Ag1 I4 K1 Li2 [Aem2]
functional: HSE06
G_VRH: 2.72 GPa
VRH Young's modulus: 7.65 GPa
Γ-point frequency of the computational cell's topmost phonon branch: 294.7 cm^-1
Hill-averaged Poisson ratio: 0.406
aggregate compressional wave velocity V_P: 2.201 km s⁻¹
shear sound speed (polycrystalline): 0.876 km s⁻¹

RbSnCl3 [P21/m], (001) surface, 7.8 Å film
functional: HSE06
mean nearest-neighbour distance: 2.682 Å
vertical distance between the film's topmost and bottommost nuclei: 6.487 Å
minimum distance between any two atoms: 2.504 Å

HBiSe2O6, neutral O vacancy (site 5 of 6) in a sheet, 30-atom cell, from the pure elements
functional: PBEsol
energy of formation: 2.31 eV

YTi2Co3 [P4/mmm], (110) surface, 10.5 Å film
functional: r2SCAN+rVV10
average DOS within approximately ±0.2 eV of the Fermi level: 0.886 states/eV per atom